tetragonal CaNiN (calcium nickel nitride) [P42/mmc, #131], P at the N position, 1/8 substitution / PET-MAD-S 1.6 (machine-learned potential) / substitution energy: 1.51 eV
stannite copper cadmium germanium selenide, Ru at the Cd position, 1/4 substitution / PET-MAD-S 1.6 (machine-learned potential) / substitution energy: 2.53 eV